Calculated properties

Within DFT-r2SCAN, a Zn atom (bonded to 3 O; 3.60 Å from the defect) at an O vacancy (charge +2; the missing O was bonded to 1 Ga and 3 Zn; nearest metals Ga at 2.0 Å, Zn at 2.1 Å, Zn at 2.6 Å, Zn at 2.7 Å and Ga at 3.2 Å) in amorphous Ga-Zn oxide (Ga:Zn = 1:5) (remark: not checked against measurements; a learned potential made the glass; without the cell's charged background, about 0.2 eV higher per unit of positive charge; with the core hole its sign may differ) is found to have a Zn 1s binding energy shift in the initial-state approximation, relative to the Zn mean in the pristine film of 0.33 eV and a Zn 1s BE shift (initial state only, same atom, defective minus pristine) of -0.31 eV.